Simulation summary

## bare NiSi (010) substrate (Pnma axes, b < a, c), surface Ni atom (bonded to 4 Si, and to 2 C of the adsorbate; 0.1 Å above the adsorbate-free surface's top heavy atom) beside intact adsorbed Ru(EtCp)2, coverage 0.44 × 10¹⁴ cm⁻²
PBEsol ΔSCF on r2SCAN+rVV10 geometries results
remark: its lab check passed, but had no case like this; the thin slab distorts; the surface is metastable, as it has a lower form; partly dissociated, with a bond stretched by over 18%; its calibration, in a metal, may not carry over
Ni 2p3/2 BE (vs. E_F, one-point calibration to experiment): 852.95 eV